Calculated properties

[r2SCANh] Nb₈Sn₇MgO₂₈ in C2: E_form = -2.33 eV per atom
[r²SCAN] SrCu2Se2 in Pnma: E_form = -1.01 eV per atom
[r2SCAN+U+rVV10] MgO in Fm-3m: E_form = -3.05 eV per atom [expt.: formation enthalpy -601.7 kJ/mol (periclase, 298 K, coarse crystals)]
[r²SCAN] Co₆Y₁₂Li in Im3̄: E_form = -0.04 eV per atom
[HSE06] AlNaSe₂ in I4/mcm: E_form = -1.16 eV per atom
[r²SCAN] ThAs in Fm-3m: E_form = -1.60 eV per atom
[rev-vdW-DF2] ScSeI in Pmmn: E_form = -1.54 eV per atom
[r2SCAN+rVV10] TaAgRb₂S₄ in Fddd: E_form = -1.21 eV per atom
[r²SCAN] Ca4Ge2O in P21/m: E_form = -1.29 eV per atom
[PBEsol] wurtzite AlN in P63mc: E_form = -1.47 eV per atom [expt.: formation enthalpy -76.1 kcal/mol (298 K, dissociation pressure)]
[r²SCAN] Sr2AlO3Br in P4/nmm: E_form = -3.04 eV per atom
[r2SCAN+U] Mo₂V₄O₁₃ in P1: E_form = -2.18 eV per atom
[r2SCAN+rVV10] FeCo7 in Im-3m: E_form = -0.05 eV per atom
[r²SCAN] Co₄MgScB₄ in P4/mmm: E_form = -0.38 eV per atom
[r2SCANh] In₄Se₃S₂ in C2/m: E_form = -0.65 eV per atom
[HSE06] In₃AgAs₂Te₂ in P4̄m2: E_form = -0.37 eV per atom